DFT results

Compound & Space group & System & Theory & DOS within ~0.2 eV of E$_{F}$ [states/eV per atom] \\
\hline
Zr$_{2}$IrZn & P2$_{1}$/m & (001) surface, thickness t = 12.2 Å & SG4 & 0.786 \\
Ba$_{4}$IrCuZn$_{2}$ & P$\bar{6}$m2 & (11$\bar{2}$0) surface, thickness t = 8.9 Å & HSE06 hybrid DFT & 0.643 \\
SrPd$_{2}$Si$_{2}$ & - & film with its surfaces parallel to the (100) planes, thickness ~8 Å, Cu replacing the outermost Pd atoms & vdW-DF-cx & 0.591 \\
SrAuP & I-4m2 & (100) surface, 6.4 Å film & r2SCAN meta-GGA & 0.566 \\